compound & system & theory & remark & result \\
\hline
amorphous MoO3 with 4.1 OH per nm² (a model of molybdenum's native oxide) & reaction Ru(dmbd)(CO)3 → C9H9O3Ru* + H* (by C-H scission; Ru(dmbd)(CO)3 = tricarbonyl(2,3-dimethylbutadiene)ruthenium), 1.46 nm² cell & HSE06-D3(BJ)//r²SCAN+rVV10 & r2SCAN+rVV10 missed its lab check on barriers; from a constrained structure, not a true saddle; one patch of a glass that a learned potential made & transition-state energy (relative to the separated reactants) 0.45 eV \\
Ru (0001), bare & reaction HfCl4 → HfCl3* + Cl* at a full inhibitor layer of trimethylamine (bound by NMe3 → C3H8N* + ½ H2; 3.2 per nm²), less one molecule per cell,, 1.57 nm² surface unit cell & rev-vdW-DF2//r²SCAN+rVV10 & not checked against measurements & transition-state energy (relative to the separated reactants) -1.56 eV; activation barrier (from the adsorbed state) 0.42 eV; shift of the transition-state energy by the inhibitor (inhibited less uninhibited surface, each at its best site) 0.77 eV; reaction energy (from the separated reactants to the adsorbed products) -1.82 eV \\